First-principles data

| crystal | space group | case | method | thermoelectric power (TEP) at 600 K with doping of 1e+18 per cubic centimetre [μV K⁻¹] | thermoelectric power (TEP) at 600 K with doping of 1e+19 per cubic centimetre [μV K⁻¹] | thermoelectric power (TEP) at 600 K with doping of 1e+20 per cubic centimetre [μV K⁻¹] | thermoelectric power (TEP) at 600 K with doping of 1e+21 per cubic centimetre [μV K⁻¹] |
|---|---|---|---|---|---|---|---|
| Cs2AgInCl6 double perovskite | Fm-3m | holes | r2SCAN with spin–orbit coupling | 716 | 518 | 319 | 122 |